SiCl2F* → SiCl2* + F* on Si-terminated ZrSi2(021) (c < a < b)
functional: rev-vdW-DF2
F-Si distance in the transition state (breaking bond): 2.16 Å
magnitude of the transition state's imaginary frequency (rigid slab): 41 cm-1
net Bader charge on the adsorbate in the transition state: -0.92 e
zero-point correction to the forward barrier: -0.04 eV